Simulation summary

HfNbTaTiC4 (P-1, no. 2), (100) plane strained biaxially by -0.8% by DFT-r2SCAN => density of states within about 0.4 eV of the Fermi level 0.273 states/eV per atom, energy relative to the unstrained cell 2.816 meV/atom, mean in-plane stress, positive in tension -5.103 GPa
Sb8Te3 (R-3m, no. 166) by optPBE-vdW => density of states within about 0.4 eV of the Fermi level 0.188 states/eV per atom
Ti5SSe5Te4 (P3m1, no. 156), constrained to the Hf5SSe5Te4 lattice by r²SCAN+D3(BJ) => density of states within about 0.4 eV of the Fermi level 0.583 states/eV per atom
Fe2Ni9As (P4/mmm, no. 123), pressurized to 7.5 GPa by DFT-PBEsol => density of states within about 0.4 eV of the Fermi level 0.889 states/eV per atom, spin polarisation near the Fermi level -45.23 %, largest spin moment on one atom 2.823 μB, magnetocrystalline anisotropy (positive for an easy axis) 0.006 meV/atom, magnetocrystalline anisotropy per volume (positive for an easy axis) 0.087 MJ/m³, orbital moment of the most magnetic element 0.051 μB